We ran r²SCAN+rVV10 on BaLaSe2 (space group R-3m) and found that its nearest neighbours (La–Se) is 3.06 Å and its nearest neighbours (Ba–Se) is 3.25 Å.
When orthorhombic Rh5Zr3 (space group Cmcm) is calculated with DFT (r2SCAN), the permittivity at 633 nm (ε1) is 4.4 and the permittivity at 633 nm (ε2) is 25.
When rhombohedral BiHfMg2O6 (space group R3) is calculated with r²SCAN shifted to the HSE06 gap, the refractive index at long wavelengths is 2.20, the electronic permittivity is 4.86, the refractive index at 589 nm is 2.40, the birefringence at long wavelengths is 0.098, the birefringence at 589 nm is 0.133 and the onset of direct absorption at 1 per μm is 2.51 eV.
We ran DFT (r2SCAN) on Na2MgTeS4 (space group Imma) and found that its energy above hull is 74 meV/atom, its cohesive energy is 3.20 eV/atom, its density is 3.25 g/cm³ and its formation energy with spin-orbit coupling is -0.951 eV/atom.
We ran r²SCAN+U+rVV10 on orthorhombic Cl4Cu2K (space group Fddd) and found that its mean Bader basin volume (K) is 19.8 Å³, its mean Bader basin volume (Cu) is 14.6 Å³ and its mean Bader basin volume (Cl) is 29.2 Å³.
We ran DFT (r2SCAN) on orthorhombic Ga9Ni2Sr3 (space group Immm) and found that its permittivity at 633 nm (ε1) is -0.60 and its permittivity at 633 nm (ε2) is 21.
We ran DFT (r2SCAN) on monoclinic B2LaO6Sr (space group C2/c) and found that its log moment slope with log volume is 0.40 and its hydrostatic bulk modulus is 66.0 GPa.
When tetragonal CeNSbZn (space group P4/nmm) is calculated with DFT (r2SCAN), the energy above hull is 0.0 meV/atom, the cohesive energy is 4.21 eV/atom, the density is 7.00 g/cm³ and the formation energy with spin-orbit coupling is -1.018 eV/atom.
When monoclinic B4BaBi2O10 (space group P2_1/c) is calculated with DFT (r2SCAN), the field gradient Vzz (Ba) is 5.81 ×10²¹ V/m², the field gradient's asymmetry (Ba) is 0.97, the quadrupole coupling size (Ba) is 33.2 MHz and the highest NQR line (Ba) is 19.0 MHz.
When LaCu3Cr4O12 (space group Im-3) is calculated with r²SCAN+U, the longitudinal sound speed is 7.92 km/s, the transverse sound speed is 4.47 km/s, the mean sound speed is 4.97 km/s, the Debye temperature is 692 K and the minimum lattice thermal conductivity is 2.0 W/(m K).
When the 193Ir Mössbauer effect in orthorhombic FeIr5Nb2 (space group Amm2) is calculated with DFT (r2SCAN), the mean isomer shift against Ir metal is 0.76 mm/s.
When rhombohedral CaCr4O8 (space group R-3m) is calculated with r²SCAN+U, the volume is 12.4 Å³/atom.
We ran r²SCAN+rVV10 on KRhH2Cl8 (space group P-1) and found that its hole mass (along c) is 5.5 m_e, its hole mass (at 5° from the normal to the ac plane) is 14 m_e and its hole mass (at 2° from the normal to the bc plane) is 19 m_e.
When orthorhombic AlCl4LiO6S3 (space group Pnma) is calculated with r²SCAN+rVV10, the mean Bader charge (Li) is 0.93 e, the mean Bader charge (Al) is 2.46 e, the mean Bader charge (S) is 2.49 e, the mean Bader charge (Cl) is -0.80 e and the mean Bader charge (O) is -1.28 e.
We ran hybrid DFT (HSE06) on C14H14Cl2N4O4 (space group P21/c) and found that its calculated least direct gap is 2.97 eV and its calculated band gap with spin-orbit coupling is 2.97 eV.
When cubic O6Te2Tl (space group Fd-3m) is calculated with DFT (r2SCAN), the volume is 15.6 Å³/atom.